Task: estimate the GGA-PBE result for palladium monosilicide (PdSi) (P63/mmc).
Answer: electronic density of states near the Fermi level (within about 0.2 eV) 0.467 states/eV per atom, average v_F 6.991 10⁵ m/s, Voigt–Reuss–Hill shear modulus 27.96 GPa, Young's modulus (Voigt–Reuss–Hill average) 78.88 GPa, total-energy difference E − E_P213 -23.01 meV per atom and Poisson's ratio from the Hill-averaged bulk and shear moduli 0.410

Q: What does LAK give for AlB2-type NbB2 (P6/mmm)?
A: The electronic density of states near the Fermi level (within about 0.2 eV) is 0.341 states/eV per atom and the average v_F is 8.339 10⁵ m/s.

Task: estimate the GGA-PBE result for ordered W0.5Mo0.5N (Pmm2) (uniaxial strain ∥ [001]: -1.2%).
Answer: electronic density of states near the Fermi level (within about 0.2 eV) 0.509 states/eV per atom and average v_F 5.583 10⁵ m/s

Q: What does GGA-PBE give for ordered Ga0.5Al0.5Sb (Cm) (+1.12% [100]/[010] shear strain)?
A: The electronic density of states near the Fermi level (within about 0.2 eV) is 0.398 states/eV per atom, the average v_F is 9.210 10⁵ m/s, the elastic strain energy is 0.420 meV per atom and the shear stress is 0.466 GPa.

Task: estimate the r²SCAN result for CSi3 (Cmcm).
Answer: electronic density of states near the Fermi level (within about 0.2 eV) 0.078 states/eV per atom, Voigt–Reuss–Hill shear modulus 98.20 GPa, Young's modulus (Voigt–Reuss–Hill average) 236.7 GPa, Poisson's ratio from the Hill-averaged bulk and shear moduli 0.205, empirical-model Hv 14.83 GPa and aggregate compressional wave velocity V_P 9.922 km/s

Q: What does AM05 give for potassium hexafluoroiridate(IV) (K2IrF6) (P-3m1)?
A: The electronic density of states near the Fermi level (within about 0.2 eV) is 0.812 states/eV per atom, the spin polarisation in the vicinity of the Fermi level is -95.82 % and the maximum spin magnetic moment on a single atom is 0.679 μB.

Task: estimate the GGA-PBEsol result for IrCo2 (P-3m1) (uniaxial strain ∥ [0001]: +1.2%) (remark: not the ground state).
Answer: electronic density of states near the Fermi level (within about 0.2 eV) 1.318 states/eV per atom, average v_F 3.120 10⁵ m/s, spin polarisation in the vicinity of the Fermi level -19.40 %, maximum spin magnetic moment on a single atom 1.648 μB, elastic strain energy 2.116 meV per atom and axial stress under uniaxial loading (tensile positive) 4.860 GPa

Q: What does GGA-PBEsol give for Pt3Pd3GeSi2 (Amm2) (-2.4% biaxial strain in the (001) plane)?
A: The electronic density of states near the Fermi level (within about 0.2 eV) is 0.202 states/eV per atom, the elastic strain energy is 5.495 meV per atom and the half-trace of the in-plane stress tensor (compression negative) is -2.671 GPa.

Q: What does r²SCAN give for Zr2InB (P63/mmc) (at the lattice parameters of Zr2InC)?
A: The electronic density of states near the Fermi level (within about 0.2 eV) is 0.581 states/eV per atom.

Q: What does r²SCAN give for BiRuAl2O6 (R3) (on the lattice of BiRuFe2O6)?
A: The electronic density of states near the Fermi level (within about 0.2 eV) is 0.423 states/eV per atom, the spin polarisation in the vicinity of the Fermi level is -100 % and the maximum spin magnetic moment on a single atom is 0.823 μB.

Task: estimate the DFT-LDA result for In2SbBi (P21/m) (biaxial ε_∥ = +2.4%, (001) plane).
Answer: electronic density of states near the Fermi level (within about 0.2 eV) 0.275 states/eV per atom

Q: What does GGA-PBE give for Fe3CoPd2 (P3m1) (at the lattice parameters of Fe3CoMn2)?
A: The electronic density of states near the Fermi level (within about 0.2 eV) is 1.342 states/eV per atom, the spin polarisation in the vicinity of the Fermi level is 9.41 % and the maximum spin magnetic moment on a single atom is 1.756 μB.

Task: estimate the LDA (VWN) result for rutile tungsten dioxide (P42/mnm).
Answer: electronic density of states near the Fermi level (within about 0.2 eV) 0.310 states/eV per atom

Q: What does GGA-PBEsol give for CoNiGe2 (Pmc21)?
A: The electronic density of states near the Fermi level (within about 0.2 eV) is 0.397 states/eV per atom.

Task: estimate the PW91 result for Ba2AlNbSe6 (P4/mmm).
Answer: electronic density of states near the Fermi level (within about 0.2 eV) 0.315 states/eV per atom

Task: estimate the PBE+D3(BJ) result for Ru2Br3I3 (Amm2) (+0.8% biaxial strain in the (100) plane).
Answer: electronic density of states near the Fermi level (within about 0.2 eV) 0.768 states/eV per atom, elastic strain energy 0.180 meV per atom and half-trace of the in-plane stress tensor (compression negative) 0.263 GPa